Compound  Space group  Theory  Isotropic Poisson ratio (VRH)
Sr6In2O  Fm-3m  PBEsol  0.341